Relaxed structures from a DFT study of N on O's site next to interstitial H in Y2O3 (Ia-3)

They can include metastable forms, forms that only their symmetry keeps from distorting, and reference structures, such as a clean host or a free molecule. Many lattices were held, and may come from another functional. Learned potentials proposed many of the starting structures, and made any amorphous part.

A supercell with the defect (1 H, 1 N, 47 O and 32 Y atoms), relaxed in r2SCAN:
81
Lattice="0 10.6089 0 0 0 -10.6089 -10.6089 0 0" pbc="T T T"
Y -7.962 2.991 -10.605
Y -5.304 5.312 -10.607
Y -0.061 5.254 -10.591
H -8.365 6.132 -10.23
O -6.791 1.385 -9.569
O -3.805 3.932 -9.565
N -9.024 6.642 -9.622
O -1.477 9.223 -9.575
O -1.051 1.49 -9.231
O -9.568 3.764 -9.215
O -4.26 6.803 -9.23
O -6.314 9.153 -9.229
O -3.921 1.047 -9.111
O -6.68 4.263 -9.113
O -1.376 6.346 -9.105
O -9.218 9.592 -9.125
Y -5.298 2.656 -8.302
Y -10.565 7.939 -8.326
Y -7.6 0.013 -7.952
Y -2.301 10.591 -7.964
Y -8.284 5.255 -7.894
Y -3.001 5.308 -7.949
Y -0.007 2.636 -7.601
Y -5.313 7.954 -7.614
O -9.228 1.036 -6.794
O -1.385 4.253 -6.8
O -6.675 6.339 -6.775
O -3.925 9.559 -6.805
O -6.343 1.499 -6.683
O -4.266 3.813 -6.679
O -9.563 6.785 -6.681
O -1.024 9.093 -6.702
O -1.504 1.358 -6.346
O -9.138 3.906 -6.311
O -3.811 6.682 -6.344
O -6.801 9.23 -6.349
Y -7.956 2.301 -5.298
Y -2.657 2.989 -5.307
Y -5.302 5.308 -5.292
Y -0.014 5.304 -5.301
Y -7.959 7.61 -5.301
Y -2.645 8.298 -5.314
Y -10.606 10.592 -5.312
Y -5.299 10.606 -5.307
O -3.811 1.375 -4.261
O -6.808 3.931 -4.256
O -1.502 6.681 -4.258
O -9.113 9.227 -4.263
O -9.571 1.49 -3.932
O -1.052 3.805 -3.931
O -6.352 6.802 -3.917
O -4.254 9.112 -3.933
O -6.678 1.048 -3.819
O -3.932 4.254 -3.809
O -9.239 6.347 -3.809
O -1.373 9.558 -3.816
Y -5.308 2.655 -2.995
Y 0 7.951 -2.982
Y -8.305 0.013 -2.67
Y -2.99 -0.001 -2.66
Y -2.319 5.304 -2.657
Y -7.621 5.31 -2.647
Y -0.003 2.652 -2.317
Y -5.299 7.963 -2.312
O -1.375 1.044 -1.501
O -9.244 4.265 -1.48
O -3.936 6.351 -1.496
O -6.656 9.602 -1.52
O -4.253 1.504 -1.382
O -6.353 3.819 -1.376
O -1.059 6.782 -1.376
O -9.568 9.152 -1.397
O -9.11 1.384 -1.053
O -1.522 3.908 -1.064
O -6.807 6.702 -1.037
O -3.797 9.236 -1.047
Y -5.283 0.018 -0.002
Y -0.004 0.011 -0.006
Y -2.656 2.303 0
Y -2.649 7.615 0.001
Y -7.928 8.412 -0.02

A supercell with the defect (1 H, 1 N, 47 O and 32 Y atoms), relaxed in HSE06:
81
Lattice="0 10.6089 0 0 0 -10.6089 -10.6089 0 0" pbc="T T T"
Y -7.961 2.992 -10.605
Y -5.303 5.311 -10.607
Y -0.06 5.255 -10.593
H -8.368 6.139 -10.229
O -6.787 1.384 -9.566
O -3.807 3.931 -9.563
N -9.027 6.643 -9.619
O -1.475 9.223 -9.571
O -1.053 1.488 -9.232
O -9.565 3.765 -9.218
O -4.258 6.8 -9.23
O -6.321 9.157 -9.228
O -3.92 1.047 -9.115
O -6.68 4.259 -9.114
O -1.376 6.347 -9.109
O -9.218 9.588 -9.128
Y -5.297 2.655 -8.303
Y -10.567 7.938 -8.327
Y -7.599 0.013 -7.952
Y -2.298 10.592 -7.963
Y -8.286 5.257 -7.895
Y -3.002 5.308 -7.949
Y -0.007 2.637 -7.601
Y -5.313 7.955 -7.612
O -9.229 1.039 -6.792
O -1.384 4.253 -6.797
O -6.675 6.342 -6.772
O -3.924 9.558 -6.802
O -6.346 1.498 -6.683
O -4.261 3.814 -6.679
O -9.56 6.782 -6.681
O -1.028 9.096 -6.701
O -1.5 1.361 -6.348
O -9.139 3.906 -6.318
O -3.814 6.683 -6.348
O -6.797 9.231 -6.35
Y -7.957 2.3 -5.298
Y -2.655 2.992 -5.306
Y -5.301 5.308 -5.293
Y -0.012 5.304 -5.3
Y -7.958 7.608 -5.3
Y -2.646 8.3 -5.313
Y -10.607 10.593 -5.312
Y -5.299 10.607 -5.307
O -3.814 1.375 -4.26
O -6.803 3.931 -4.256
O -1.498 6.681 -4.257
O -9.117 9.227 -4.263
O -9.568 1.487 -3.931
O -1.051 3.809 -3.929
O -6.353 6.8 -3.917
O -4.254 9.113 -3.932
O -6.68 1.05 -3.821
O -3.93 4.254 -3.811
O -9.236 6.35 -3.81
O -1.376 9.557 -3.818
Y -5.307 2.655 -2.998
Y 0 7.952 -2.986
Y -8.308 0.012 -2.67
Y -2.315 5.304 -2.657
Y -2.994 10.608 -2.66
Y -7.617 5.31 -2.647
Y -0.003 2.651 -2.314
Y -5.299 7.961 -2.309
O -1.377 1.045 -1.499
O -9.241 4.262 -1.48
O -3.933 6.352 -1.493
O -6.66 9.595 -1.517
O -4.253 1.5 -1.382
O -6.353 3.82 -1.376
O -1.06 6.781 -1.377
O -9.566 9.155 -1.398
O -9.114 1.383 -1.054
O -1.519 3.909 -1.063
O -6.805 6.699 -1.037
O -3.8 9.235 -1.048
Y -5.284 0.017 -0.002
Y -0.005 0.01 -0.006
Y -2.657 2.301 -0.001
Y -2.649 7.612 0.001
Y -7.93 8.414 -0.019

A supercell with the defect (1 H, 1 N, 47 O and 32 Y atoms), relaxed in PBEsol:
81
Lattice="0 10.6089 0 0 0 -10.6089 -10.6089 0 0" pbc="T T T"
Y -7.962 2.996 -10.605
Y -5.304 5.311 -10.606
Y -0.059 5.255 -10.592
Y -2.649 7.608 -10.608
H -8.351 6.144 -10.241
O -6.784 1.387 -9.565
O -3.812 3.93 -9.562
N -9.03 6.645 -9.621
O -1.471 9.221 -9.571
O -1.054 1.484 -9.229
O -9.565 3.769 -9.215
O -4.257 6.796 -9.228
O -6.319 9.159 -9.225
O -3.919 1.049 -9.118
O -6.683 4.259 -9.119
O -1.376 6.346 -9.113
O -9.216 9.59 -9.131
Y -5.298 2.655 -8.307
Y -10.563 7.937 -8.333
Y -7.594 0.013 -7.951
Y -2.294 10.591 -7.963
Y -8.289 5.255 -7.896
Y -3.006 5.308 -7.949
Y -0.007 2.637 -7.596
Y -5.313 7.954 -7.607
O -9.226 1.039 -6.788
O -1.387 4.251 -6.793
O -6.677 6.342 -6.77
O -3.922 9.557 -6.797
O -6.346 1.494 -6.683
O -4.262 3.818 -6.681
O -9.559 6.778 -6.684
O -1.027 9.1 -6.704
O -1.496 1.361 -6.348
O -9.144 3.904 -6.316
O -3.818 6.684 -6.347
O -6.793 9.228 -6.349
Y -7.957 2.297 -5.298
Y -2.656 2.996 -5.307
Y -5.302 5.307 -5.293
Y -0.013 5.304 -5.301
Y -7.959 7.604 -5.3
Y -2.645 8.304 -5.314
Y -10.606 10.593 -5.313
Y -5.299 10.606 -5.306
O -3.819 1.376 -4.259
O -6.799 3.929 -4.254
O -1.494 6.683 -4.256
O -9.121 9.225 -4.262
O -9.569 1.484 -3.93
O -1.054 3.813 -3.929
O -6.355 6.795 -3.914
O -4.253 9.116 -3.93
O -6.682 1.051 -3.824
O -3.929 4.252 -3.815
O -9.235 6.35 -3.815
O -1.377 9.556 -3.822
Y -5.307 2.654 -3.001
Y -0.001 7.951 -2.989
Y -8.312 0.013 -2.67
Y -2.313 5.304 -2.657
Y -2.997 10.608 -2.66
Y -7.615 5.309 -2.647
Y -0.004 2.651 -2.311
Y -5.301 7.962 -2.304
O -1.379 1.046 -1.495
O -9.241 4.262 -1.476
O -3.934 6.353 -1.489
O -6.66 9.597 -1.514
O -4.252 1.496 -1.384
O -6.355 3.824 -1.378
O -1.063 6.777 -1.378
O -9.567 9.157 -1.399
O -9.119 1.386 -1.055
O -1.515 3.906 -1.067
O -6.806 6.699 -1.032
O -3.805 9.233 -1.049
Y -5.283 0.017 -0.001
Y -0.006 0.011 -0.006
Y -2.656 2.298 0
Y -7.931 8.421 -0.017

A supercell with the defect (1 H, 1 N, 47 O and 32 Y atoms), relaxed in RPBE:
81
Lattice="0 10.6089 0 0 0 -10.6089 -10.6089 0 0" pbc="T T T"
Y -7.961 2.99 -10.606
Y -5.303 5.311 -10.607
Y -0.06 5.255 -10.588
Y -2.649 7.615 -10.607
H -8.355 6.132 -10.237
O -6.796 1.381 -9.573
O -3.798 3.935 -9.569
N -9.021 6.64 -9.623
O -1.483 9.227 -9.578
O -1.047 1.498 -9.234
O -9.572 3.757 -9.22
O -4.264 6.809 -9.233
O -6.313 9.145 -9.23
O -3.923 1.042 -9.104
O -6.677 4.265 -9.106
O -1.373 6.342 -9.098
O -9.22 9.594 -9.119
Y -5.298 2.656 -8.301
Y -10.563 7.938 -8.327
Y -7.6 0.013 -7.951
Y -2.3 10.591 -7.963
Y -8.285 5.256 -7.896
Y -3.001 5.308 -7.948
Y -0.008 2.636 -7.601
Y -5.314 7.954 -7.614
O -9.231 1.032 -6.801
O -1.382 4.258 -6.807
O -6.672 6.335 -6.783
O -3.927 9.564 -6.811
O -6.339 1.507 -6.679
O -4.269 3.806 -6.675
O -9.566 6.791 -6.68
O -1.02 9.087 -6.7
O -1.51 1.356 -6.341
O -9.133 3.909 -6.308
O -3.805 6.68 -6.34
O -6.807 9.233 -6.343
Y -7.956 2.302 -5.298
Y -2.656 2.989 -5.307
Y -5.301 5.308 -5.292
Y -0.014 5.305 -5.301
Y -7.959 7.61 -5.301
Y -2.645 8.298 -5.314
Y -10.606 10.592 -5.313
Y -5.299 10.606 -5.306
O -3.807 1.372 -4.265
O -6.813 3.934 -4.261
O -1.507 6.679 -4.262
O -9.108 9.229 -4.269
O -9.576 1.496 -3.935
O -1.047 3.801 -3.934
O -6.348 6.809 -3.92
O -4.259 9.104 -3.936
O -6.677 1.044 -3.812
O -3.934 4.259 -3.802
O -9.241 6.343 -3.802
O -1.372 9.563 -3.809
Y -5.308 2.655 -2.995
Y -0.001 7.951 -2.982
Y -8.306 0.012 -2.67
Y -2.991 -0.001 -2.66
Y -2.318 5.305 -2.657
Y -7.621 5.31 -2.647
Y -0.003 2.652 -2.317
Y -5.299 7.962 -2.311
O -1.374 1.04 -1.508
O -9.246 4.27 -1.489
O -3.937 6.346 -1.502
O -6.655 9.604 -1.526
O -4.259 1.509 -1.379
O -6.348 3.812 -1.373
O -1.054 6.79 -1.372
O -9.573 9.143 -1.394
O -1.528 3.911 -1.061
O -9.105 1.381 -1.049
O -6.813 6.698 -1.031
O -3.791 9.239 -1.043
Y -5.283 0.017 -0.002
Y -0.005 0.011 -0.006
Y -2.656 2.304 0
Y -7.931 8.412 -0.018
